With RPBE//rev-vdW-DF2, we obtain for the reaction Al(CH3CH(CH2)CH3)(hfac)* → Al(hfac)* + CH3CH(CH2)CH3* on Al/Cu-terminated θ-CuAl2(101) (hfac: hexafluoroacetylacetonate) (remark: this method puts whole depositions too far uphill) a reaction energy (each species adsorbed separately) of 0.33 eV.